## polar orthorhombic (Pca21) Hf<sub>0.5</sub>Zr<sub>0.5</sub>O<sub>2</sub> with Li on 6.25% of the cation sites and compensating vacancies on 4.69% of the O sites, stress-free, one quasi-random Hf15Zr15Li2O61 cell, single domain, axis 1 the long one and 3 along the polarization as counted from fluorite
r2SCAN+rVV10 results
remark: the polar phase is strongly distorted
C33 (clamped-ion): 441 GPa